Computed values

corundum (Al$_{2}$O$_{3}$), V$_{O}$–Ge$_{Al}$, charge 0, spin 1/2, about C1 symmetry, nucleus: Al with 5 O at 1.85 to 1.97 Å, 2.91 Å from the atom with the most spin; DFT-HSE06 (remark: the isotropic part lacks core polarization); principal ²⁷Al hyperfine value (smallest in size) 301 MHz; principal ²⁷Al hyperfine value (middle in size) 301 MHz; principal ²⁷Al hyperfine value (largest in size) 351 MHz
w-AlN, point defect P$_{N}$, charge +3, spin 1/2, about C1 symmetry, nucleus: Al with 3 N at 1.83 to 1.86 Å and 1 P at 2.49 Å, 2.49 Å from the atom with the most spin; DFT-HSE06 (remark: a lower, rearranged state exists; the isotropic part lacks core polarization); principal ²⁷Al hyperfine value (smallest in size) -8.26 MHz; principal ²⁷Al hyperfine value (middle in size) -8.71 MHz; principal ²⁷Al hyperfine value (largest in size) 11.5 MHz